DFT results

C₆H₆ adsorbed on W(110), cell cross-section 1.78 nm^2
functional: RPBE//rev-vdW-DF2
remark: not checked against measurements; at best metastable in rev-vdW-DF2; a forced packing, past saturation
average E_ads at 3.4 adsorbates/nm², negative for exothermic adsorption: 0.20 eV